Computed values

PBEsol run on Sc8As3PTe3 (space group R-3m), neutral scandium monovacancy (5-fold site), 30-atom supercell, elemental reference states finished: defect formation energy = 2.45 eV
r2SCAN run on Sr2InSbO6 (space group C2/m), neutral oxygen monovacancy (4-fold site), 30-atom supercell, elemental reference states finished: defect formation energy = 4.13 eV
PET-MAD-S 1.6 (machine-learned potential) run on Mg3Ru2Ga3 (space group P-62m), neutral gallium on the magnesium site, 24-atom supercell, elemental reference states finished: defect formation energy = -0.12 eV
PBEsol run on Ca2Pd3AgAs4 (space group P-4m2), neutral silver self-interstitial, 40-atom supercell, elemental reference states finished: defect formation energy = 1.75 eV